Calculated properties

Formula & Symmetry & Method & net spin moment [μB per atom] \\
\hline
AgHg2GaSe4 & I-42m & DFT-HSE06 & 0.0 \\